DFT results

Compound & Space group & Case & Theory & a-axis length [Å] & Density ρ [g/cm^3] & Average nearest-neighbor distance [Å] & Distance from chromium to the furthest atom in its first coordination sphere [Å] \\
\hline
CrY₂N & R3̄m, rhombohedral & (0001) plane strained biaxially by +3% & r2SCAN meta-GGA & 3.553 & 4.739 & 2.659 & 3.553 \\